1. rhombohedral Pb2NCl in #166, P = 1 GPa: GGA-PBE density of states within about 0.2 eV of the Fermi level 0.116 states/eV per atom
2. rhombohedral CuNb in #166: r2SCAN+rVV10 density of states within about 0.2 eV of the Fermi level 0.855 states/eV per atom
3. orthorhombic Ni4Co2FeMn in #25, +2.25% isotropic strain within the (001) plane: GGA-PBE density of states within about 0.2 eV of the Fermi level 0.874 states/eV per atom, spin polarisation near the Fermi level -24.92 %, largest spin moment on one atom 3.244 μB
4. hexagonal diamond tin in #194: PBE+D3(BJ) (remark: doubtful) density of states within about 0.2 eV of the Fermi level 0.046 states/eV per atom
5. monoclinic ordered Sn0.4Si0.6 in #8, (001) in-plane biaxial strain of +2%, no out-of-plane cell relaxation: GGA-PBEsol density of states within about 0.2 eV of the Fermi level 0.059 states/eV per atom, energy relative to the unstrained cell 9.235 meV/atom, mean in-plane stress, positive in tension 2.846 GPa
6. rhombohedral AlTiO3 in #161: r²SCAN density of states within about 0.2 eV of the Fermi level 0.508 states/eV per atom, spin polarisation near the Fermi level 100 %, largest spin moment on one atom 0.928 μB
7. tetragonal Pd4BC in #97, constrained to the Ni4BC lattice: GGA-PBEsol density of states within about 0.2 eV of the Fermi level 0.290 states/eV per atom
8. hexagonal ReSSe in #187: r²SCAN density of states within about 0.2 eV of the Fermi level 0.821 states/eV per atom